First-principles data

Ir₃RuY₂Si₄ [P4̄m2]
functional: r2SCAN meta-GGA
unscreened Drude plasma energy: 4.20 eV
lowest bare plasma energy over all polarisations: 2.18 eV
lowest volume plasmon energy Ep: 19.92 eV
solar energy absorption of an opaque layer: 44 %
luminous transmittance T_lum for a 10 nm thin film: 30 %
hyperbolic bandwidth: 0.00 eV

RuFe₂Ti₃ [P4/mmm]
functional: r2SCAN meta-GGA
unscreened Drude plasma energy: 3.27 eV
lowest bare plasma energy over all polarisations: 1.78 eV
lowest volume plasmon energy Ep: 10.76 eV
solar energy absorption of an opaque layer: 43 %
luminous transmittance T_lum for a 10 nm thin film: 13 %
hyperbolic bandwidth: 0.00 eV